First-principles data

InGaZnO₄ (amorphous), O atom (bonded to 1 Ga and 2 Zn; to 1 In, 1 Ga and 2 Zn without the defect; 3.31 Å from the defect) at interstitial H (charge -1; as a hydroxyl; nearest metals In at 2.5 Å, In at 2.5 Å, In at 2.6 Å, Zn at 2.9 Å and Ga at 3.1 Å) by r2SCAN (remark: not checked against measurements; a learned potential made the glass; metals trap two of the electrons, and in HSE06 such forms are almost never as stable as charge +1; includes a lasting rearrangement of the glass; without the cell's charged background, about 0.2 eV higher per unit of positive charge; with the core hole its sign may differ) → initial-state contribution to the O 1s binding energy shift from the average over O atoms in the defect-free film -0.41 eV, O 1s binding energy shift without final-state effects, relative to the same atom in the absence of the defect -0.50 eV
amorphous In-Ga-Zn oxide (In:Ga:Zn = 2:1:1), O atom (bonded to 3 In and 1 Zn; 3.17 Å from the defect) at an O vacancy (charge 0; the missing O was bonded to 3 In and 1 Zn; nearest metals In at 1.8 Å, In at 2.0 Å, Zn at 2.1 Å, In at 2.6 Å and Ga at 3.3 Å) by r2SCAN (remark: not checked against measurements; a learned potential made the glass; with the core hole its sign may differ) → initial-state contribution to the O 1s binding energy shift from the average over O atoms in the defect-free film -0.06 eV, O 1s binding energy shift without final-state effects, relative to the same atom in the absence of the defect -0.17 eV
amorphous indium gallium zinc oxide with an atomic ratio of In:Ga:Zn = 1:1:2, O atom (bonded to 1 Ga and 2 Zn; to 1 Ga and 3 Zn without the defect; 1.61 Å from the defect) at interstitial H (charge +1; as a hydroxyl; nearest metals Zn at 2.2 Å, Zn at 2.4 Å, Zn at 2.5 Å, Ga at 2.5 Å and In at 2.7 Å) by r2SCAN (remark: not checked against measurements; a learned potential made the glass; without the cell's charged background, about 0.2 eV higher per unit of positive charge; with the core hole its sign may differ) → initial-state contribution to the O 1s binding energy shift from the average over O atoms in the defect-free film 0.19 eV, O 1s binding energy shift without final-state effects, relative to the same atom in the absence of the defect -0.13 eV
gallium zinc oxide (amorphous, 1 Ga per 1 Zn), O atom (bonded to 2 Ga and 1 Zn; to 2 Ga and 2 Zn without the defect; 2.82 Å from the defect) at an O vacancy (charge 0; the missing O was bonded to 1 Ga and 3 Zn; nearest metals Zn at 1.5 Å, Ga at 1.7 Å, Zn at 1.8 Å, Zn at 2.5 Å and Ga at 3.3 Å) by r2SCAN (remark: not checked against measurements; a learned potential made the glass; with the core hole its sign may differ) → initial-state contribution to the O 1s binding energy shift from the average over O atoms in the defect-free film 0.01 eV, O 1s binding energy shift without final-state effects, relative to the same atom in the absence of the defect -0.13 eV
amorphous indium gallium zinc oxide with an atomic ratio of In:Ga:Zn = 1:4:1, O atom (bonded to 1 In and 2 Ga; 3.40 Å from the defect) at interstitial H (charge +1; as a hydroxyl; nearest metals Ga at 2.5 Å, Zn at 2.5 Å, In at 3.0 Å, Ga at 3.4 Å and In at 3.4 Å) by r2SCAN (remark: not checked against measurements; a learned potential made the glass; without the cell's charged background, about 0.2 eV higher per unit of positive charge; with the core hole its sign may differ) → initial-state contribution to the O 1s binding energy shift from the average over O atoms in the defect-free film -0.28 eV, O 1s binding energy shift without final-state effects, relative to the same atom in the absence of the defect 0.26 eV
amorphous indium gallium zinc oxide with an atomic ratio of In:Ga:Zn = 2:3:1, O atom (bonded to 3 In and 1 Ga; 3.17 Å from the defect) at an O vacancy holding two H (charge +2; as one H on metal and a hydroxyl; the missing O was bonded to 2 In, 1 Ga and 1 Zn; nearest metals Ga at 1.8 Å, In at 2.2 Å, Zn at 2.5 Å, In at 2.5 Å and In at 3.6 Å) by r2SCAN (remark: not checked against measurements; a learned potential made the glass; without the cell's charged background, about 0.2 eV higher per unit of positive charge; with the core hole its sign may differ) → initial-state contribution to the O 1s binding energy shift from the average over O atoms in the defect-free film 0.55 eV, O 1s binding energy shift without final-state effects, relative to the same atom in the absence of the defect 0.24 eV
amorphous indium gallium zinc oxide with an atomic ratio of In:Ga:Zn = 1:3:2, O atom (bonded to 1 In, 1 Ga and 2 Zn; 3.40 Å from the defect) at an O vacancy (charge +2; the missing O was bonded to 1 In and 2 Ga; nearest metals Ga at 2.3 Å, In at 2.3 Å, Ga at 2.8 Å, Ga at 3.2 Å and Ga at 3.2 Å) by r2SCAN (remark: not checked against measurements; a learned potential made the glass; without the cell's charged background, about 0.2 eV higher per unit of positive charge; with the core hole its sign may differ) → initial-state contribution to the O 1s binding energy shift from the average over O atoms in the defect-free film 0.60 eV, O 1s binding energy shift without final-state effects, relative to the same atom in the absence of the defect -0.08 eV
amorphous In-Ga-Zn oxide (In:Ga:Zn = 3:1:1), O atom (bonded to 1 Ga and 2 Zn; 2.68 Å from the defect) at an O vacancy (charge +2; the missing O was bonded to 1 In and 3 Zn; nearest metals Zn at 2.2 Å, Zn at 2.6 Å, In at 2.7 Å, Zn at 2.7 Å and Zn at 3.3 Å) by r2SCAN (remark: not checked against measurements; a learned potential made the glass; without the cell's charged background, about 0.2 eV higher per unit of positive charge; with the core hole its sign may differ) → initial-state contribution to the O 1s binding energy shift from the average over O atoms in the defect-free film -0.03 eV, O 1s binding energy shift without final-state effects, relative to the same atom in the absence of the defect 0.18 eV